Q: What does DFT-PBE give for Al₄N₃F₃ (100) (C2) (d_slab = 16.4 Å)?
A: The electron affinity is 3.15 eV.

Q: What does DFT (r2SCAN) give for β-germanium nitride (0001) (d_slab = 6.2 Å)?
A: The calculated band gap is 1.39 eV.

Task: estimate the PET-OMat-S (machine-learned potential) result for TiTaSi₂ (100) (Immm) (d_slab = 7.1 Å).
Answer: surface energy 1.82 J/m²

Q: What does hybrid DFT (HSE06) give for a nanosheet of rhombohedral boron nitride (1L)?
A: The ionization potential is 6.64 eV.

Q: What does B3LYP give for CdZnTe₂ (P1)?
A: The calculated widest gap near the Fermi level is 1.994 eV and the calculated gap between filled and empty levels is 1.994 eV.

Task: estimate the RPBE result for the (001) surface of GeSiO4 (P21/c) (7.1 Å film).
Answer: electron affinity 3.92 eV

Q: What does DFT-PBEsol give for the (100) surface of PtF4 (Fdd2) (13.9 Å film)?
A: The surface energy is 0.70 J/m².

Task: estimate the DFT (r2SCAN) result for cadmium pyrovanadate (Cd₂V₂O₇) (C2/m).
Answer: shear modulus (Hill average) 30.25 GPa, Young's modulus (Hill average) 82.06 GPa, Poisson's ratio (Hill average) 0.356, longitudinal speed of sound in a polycrystal 5.395 km/s, transverse speed of sound in a polycrystal 2.548 km/s and elastic Debye temperature 352.4 K

Q: What does rigid-ion Morse (force field) give for hexagonal gadolinia (0001) (d_slab = 5.8 Å)?
A: The surface energy is 0.55 J/m².

Task: estimate the PBE+D3(BJ) result for B1 aluminum nitride (110) (d_slab = 8.6 Å).
Answer: ionization potential 4.54 eV
In the lab, AlN (P63mc) shows an ionisation energy of 9.5 eV (air-exposed epitaxial film, unchanged after sputter and anneal, synchrotron ARUPS).

Q: What does DFT-PBEsol give for In₂NP (110) (Pmc2₁) (d_slab = 16.6 Å)?
A: The ionization potential is 5.20 eV.

Task: estimate the DFT-PBEsol result for Rh3Co2Ni (R32).
Answer: density 10.95 g/cm³, mean distance to the nearest neighbour 2.555 Å, lattice constant a 4.538 Å, lattice constant c 12.38 Å, mean distance from Co to its 12 nearest neighbours 2.589 Å and mean distance from Ni to its 12 nearest neighbours 2.589 Å

Q: What does DFT (LDA) give for a sheet of As (Cmce) (1 layer)?
A: The electron affinity is 4.13 eV.

Task: estimate the DFT-PBE result for GaAlSb₂ (Cm).
Answer: bulk modulus 47 GPa

Task: estimate the DFT-PBE result for the (11-20) surface of InGaNAs (P3m1) (3.7 Å film).
Answer: ionization potential 5.12 eV

Q: What does DFT (r2SCAN) give for NbTaC (112̄0) (P3m1) (d_slab = 4.7 Å)?
A: The density of states within about 0.2 eV of the Fermi level is 0.782 states/eV per atom.

Task: estimate the DFT (r2SCAN) result for Si substituting for Ga in Li2AuGa (F-43m) (1 in 8).
Answer: density of states within about 0.4 eV of the Fermi level 0.283 states/eV per atom

Q: What does LAK give for In₃GaAlP₅ (R3m)?
A: The hole mass (harmonic mean over directions) is 0.282 m_e.

Q: What does r2SCAN+D3(BJ)-ATM give for Al2In2GaP5 (Pm) (remark: doubtful: it includes the strain energy of another functional's geometry)?
A: The energy of mixing from In4GaP5 and Al4GaP5 in the R3m structure is 5.684 meV/atom.

Task: estimate the DFT-PBE result for In substituting for Sn in Ge5Sn (I-4m2) (1 in 5).
Answer: density of states within about 0.4 eV of the Fermi level 0.144 states/eV per atom

Q: What does DFT-PBEsol give for a vanadium-for-tantalum substitution in TaNbN (P3m1) (1 in every 9 substituted)?
A: The substitution energy is 0.08 eV.

Q: What does DFT (LDA) give for a nanosheet of beta-magnesium chloride (P3̄m1) (layer count 3)?
A: The ionization potential is 8.24 eV.

Q: What does PBE+D3 give for a neutral Sb vacancy in Al2AsSb (R3m) (28-atom cell, from the pure elements) (remark: doubtful: it includes the strain energy of another functional's geometry)?
A: The defect formation energy is 3.22 eV.

Task: estimate the PET-MAD-S 1.6+D3(BJ) (machine-learned potential) result for Ga2Al3As5 (R3m).
Answer: energy of formation -0.54 eV per atom